First-principles data

We ran r2SCAN+rVV10 on vacancy-compensated Mg-doped ZrO2 (monoclinic, P21/c) with 3.12% Mg on cation sites and 1.56% vacancies on O sites (-1% biaxial strain relative to the polar phase's (001) plane, lowest-energy orientation for this phase, one Zr31MgO63 SQS cell) and found that its lattice parameter β of the monoclinic cell is 98.3 degrees, its V per cation is 34.40 Å^3 and its σ_∥ (mean in-plane stress, tensile positive) is -5.0 GPa. When vacancy-compensated Al-doped ZrO2 (monoclinic, P21/c) with 12.5% Al on cation sites and 3.12% vacancies on O sites (cell and ions relaxed to zero stress, single Zr28Al4O62 SQS cell) is calculated with r2SCAN+rVV10, the lattice parameter β of the monoclinic cell is 98.9 degrees and the V per cation is 34.11 Å^3. When vacancy-compensated Mg-doped Hf0.5Zr0.5O2 (monoclinic, P21/c) with 3.12% Mg on cation sites and 1.56% vacancies on O sites (-3% biaxial strain relative to the polar phase's (001) plane, lowest-energy orientation for this phase, one Zr16Hf15MgO63 SQS cell) is calculated with r2SCAN+rVV10, the lattice parameter β of the monoclinic cell is 97.6 degrees, the V per cation is 33.22 Å^3 and the σ_∥ (mean in-plane stress, tensile positive) is -14.3 GPa. We ran r2SCAN+rVV10 on monoclinic Hf0.5Zr0.5O2, space group P21/c, with Ti substituted on 18.8% of the cation sublattice (cell and ions relaxed to zero stress, single Hf13Zr13Ti6O64 SQS cell) and found that its lattice parameter β of the monoclinic cell is 99.3 degrees and its V per cation is 33.74 Å^3. We ran r2SCAN+rVV10 on monoclinic HfO2, space group P21/c, with Ce substituted on 12.5% of the cation sublattice (+2% biaxial strain relative to the polar phase's (001) plane, lowest-energy orientation for this phase, one Hf28Ce4O64 SQS cell) and found that its lattice parameter β of the monoclinic cell is 99.2 degrees, its V per cation is 35.52 Å^3 and its σ_∥ (mean in-plane stress, tensile positive) is 0.2 GPa. We ran r2SCAN+rVV10 on monoclinic (P21/c) HfO2 with Y on 12.5% of the cation sites and Ta on 12.5% of the cation sites (stress-free, one quasi-random Hf24Y4Ta4O64 cell) and found that its lattice parameter β of the monoclinic cell is 99.1 degrees and its V per cation is 34.56 Å^3. We ran r2SCAN+rVV10 on HfO2 with the monoclinic P21/c crystal structure (epitaxially strained to the (101) plane of the polar phase at -2% biaxial strain, in its own lowest-energy orientation) (remark: the monoclinic phase is strongly distorted) and found that its lattice parameter β of the monoclinic cell is 96.1 degrees, its V per cation is 34.62 Å^3 and its σ_∥ (mean in-plane stress, tensile positive) is -1.2 GPa. When monoclinic Y:ZrO2 (space group P21/c) with 6.25% Y on the cation sublattice, 1.56% compensating vacancies on the O sublattice and sequential dopant filling of adjacent cation layers perpendicular to the polar phase's c axis (Zr30Y2O63 supercell, zero stress) is calculated with r2SCAN+rVV10, the lattice parameter β of the monoclinic cell is 99.4 degrees and the V per cation is 35.44 Å^3. We ran r2SCAN+rVV10 on monoclinic HfO2 (P21/c) containing Mo substituents at 6.25% of cation sites, with charge neutrality kept by cation vacancies at 3.12% of cation sites (cell and ions relaxed to zero stress, single Hf29Mo2O64 SQS cell) and found that its lattice parameter β of the monoclinic cell is 99.3 degrees and its V per cation is 33.94 Å^3. When monoclinic (P21/c) Hf0.75Zr0.25O2 with Sr on 6.25% of the cation sites and compensating vacancies on 3.12% of the O sites (stress-free, one quasi-random Hf23Zr7Sr2O62 cell) is calculated with r2SCAN+rVV10, the lattice parameter β of the monoclinic cell is 98.8 degrees and the V per cation is 34.84 Å^3. When monoclinic (P21/c) ZrO2 with Gd on 3.12% of the cation sites and F on 1.56% of the anion sites (stress-free, one quasi-random Zr31GdO63F cell) is calculated with r2SCAN+rVV10, the lattice parameter β of the monoclinic cell is 99.1 degrees and the V per cation is 35.27 Å^3. When monoclinic (P21/c) HfO2 with La on 6.25% of the cation sites, Y on 6.25% of the cation sites and compensating vacancies on 3.12% of the O sites (stress-free, one quasi-random Hf28La2Y2O62 cell) is calculated with r2SCAN+rVV10, the lattice parameter β of the monoclinic cell is 98.2 degrees and the V per cation is 35.09 Å^3. We ran r2SCAN+rVV10 on HfO2 in the monoclinic P21/c phase with cation-site fractions of 6.25% Al and 3.12% Ti and a compensating O-site vacancy fraction of 1.56% (cell and ions relaxed to zero stress, single Hf29Al2TiO63 SQS cell) and found that its lattice parameter β of the monoclinic cell is 99.3 degrees and its V per cation is 33.96 Å^3. We ran r2SCAN+rVV10 on ZrO2 in the monoclinic P21/c phase with cation-site fractions of 12.5% Y and 6.25% Ce and a compensating O-site vacancy fraction of 3.12% (cell and ions relaxed to zero stress, single Zr26Y4Ce2O62 SQS cell) and found that its lattice parameter β of the monoclinic cell is 98.6 degrees and its V per cation is 36.28 Å^3. When monoclinic ZrO2 (P21/c) containing Nb substituents at 12.5% of cation sites, with charge neutrality kept by cation vacancies at 3.12% of cation sites (cell and ions relaxed to zero stress, single Zr27Nb4O64 SQS cell) is calculated with r2SCAN+rVV10, the lattice parameter β of the monoclinic cell is 99.1 degrees and the V per cation is 34.58 Å^3. When (Ca, Ta) co-doped monoclinic ZrO2 (P21/c) with 3.12% Ca and 6.25% Ta on the cation sites (cell and ions relaxed to zero stress, single Zr29Ta2CaO64 SQS cell) is calculated with r2SCAN+rVV10, the lattice parameter β of the monoclinic cell is 99.1 degrees and the V per cation is 34.93 Å^3. We ran r2SCAN+rVV10 on vacancy-compensated Mn-doped HfO2 (monoclinic, P21/c) with 3.12% Mn on cation sites and 1.56% vacancies on O sites (cell and ions relaxed to zero stress, single Hf31MnO63 SQS cell) and found that its lattice parameter β of the monoclinic cell is 99.4 degrees, its V per cation is 34.27 Å^3 and its total spin magnetic moment per cell, from a ferromagnetic starting configuration is 5 Bohr magnetons. When monoclinic (P21/c) ZrO2 with Sn on 6.25% of the cation sites and uncompensated vacancies on 1.56% of the O sites (stress-free, one quasi-random Zr30Sn2O63 cell) is calculated with r2SCAN+rVV10, the lattice parameter β of the monoclinic cell is 98.6 degrees and the V per cation is 35.00 Å^3. When vacancy-compensated Cd-doped ZrO2 (monoclinic, P21/c) with 3.12% Cd on cation sites and 1.56% vacancies on O sites (cell and ions relaxed to zero stress, single Zr31CdO63 SQS cell) is calculated with r2SCAN+rVV10, the lattice parameter β of the monoclinic cell is 99.3 degrees and the V per cation is 35.17 Å^3. We ran r2SCAN+rVV10 on (Y, Nb) co-doped monoclinic ZrO2 (P21/c) with 6.25% Y and 6.25% Nb on the cation sites (cell and ions relaxed to zero stress, single Zr28Y2Nb2O64 SQS cell) and found that its lattice parameter β of the monoclinic cell is 99.0 degrees and its V per cation is 35.12 Å^3. We ran r2SCAN+rVV10 on (In, Ta) co-doped monoclinic ZrO2 (P21/c) with 6.25% In and 6.25% Ta on the cation sites (cell and ions relaxed to zero stress, single Zr28In2Ta2O64 SQS cell) and found that its lattice parameter β of the monoclinic cell is 99.0 degrees and its V per cation is 34.89 Å^3. When P21/c monoclinic ZrO2 with cation-site Sc (6.25%) and anion-site F (3.12%) (cell and ions relaxed to zero stress, single Zr30Sc2O62F2 SQS cell) is calculated with r2SCAN+rVV10, the lattice parameter β of the monoclinic cell is 99.3 degrees and the V per cation is 35.05 Å^3. When vacancy-compensated Fe-doped HfO2 (monoclinic, P21/c) with 18.8% Fe on cation sites and 4.69% vacancies on O sites (cell and ions relaxed to zero stress, single Hf26Fe6O61 SQS cell) is calculated with r2SCAN+rVV10, the lattice parameter β of the monoclinic cell is 99.5 degrees, the V per cation is 33.76 Å^3 and the total spin magnetic moment per cell, from a ferromagnetic starting configuration is 30 Bohr magnetons. When vacancy-compensated In-doped Hf0.5Zr0.5O2 (monoclinic, P21/c) with 18.8% In on cation sites and 4.69% vacancies on O sites (cell and ions relaxed to zero stress, single Hf13Zr13In6O61 SQS cell) is calculated with r2SCAN+rVV10, the lattice parameter β of the monoclinic cell is 99.0 degrees and the V per cation is 35.05 Å^3.